Calculated properties

Formula  Case  Method  Remark  Bader charge of the attacked Ti [e]  Bader charge of the leaving O [e]
TiO$_2$ (amorphous)  reaction Ti-O + H2S → Ti-SH + H-O of one molecule with one Ti-O bond, at one 2.08 Å bond picked for a low transition state and for a low product, with the attacked Ti bonded to 5 O, and the leaving O to 2 Ti at an angle of 143° to the bond, before the molecule comes  r2SCAN+rVV10  a learned potential made the glass  2.32  -1.04